Q: What does MS0 give for Br2O4PbSn2Te (space group No. 38) (remark: doubtful: it includes the strain energy of another functional's geometry)?
A: The enthalpy of formation is -1.13 eV atom⁻¹.

Task: estimate the r2SCAN-L result for Pb3Se4Sn (space group No. 8) (remark: doubtful: it includes the strain energy of another functional's geometry).
Answer: enthalpy of formation -0.60 eV atom⁻¹

Q: What does DFT-r2SCAN give for ZnSnSCl2 (space group Cmcm) (remark: doubtful: it includes the strain energy of another functional's geometry)?
A: The enthalpy of formation is -0.99 eV atom⁻¹.

Task: estimate the DFT-PBEsol result for Fe2RuZr3 (space group No. 123).
Answer: enthalpy of formation -0.36 eV atom⁻¹

Task: estimate the TM result for Cu2HfS2Se (space group No. 12) (remark: doubtful: it includes the strain energy of another functional's geometry).
Answer: enthalpy of formation -0.82 eV atom⁻¹

Task: estimate the SCAN result for calcium hydride fluoride (CaHF) (space group No. 26) (remark: doubtful: it includes the strain energy of another functional's geometry).
Answer: enthalpy of formation -2.43 eV atom⁻¹

Task: estimate the r2SCAN+SOC result for cubic Ca2Sn (space group Fm-3m) (remark: doubtful: it includes the strain energy of another functional's geometry).
Answer: enthalpy of formation -0.76 eV atom⁻¹

Q: What does optPBE-vdW give for CoPt2 (space group Cmcm) (remark: doubtful: it includes the strain energy of another functional's geometry)?
A: The enthalpy of formation is -0.04 eV atom⁻¹.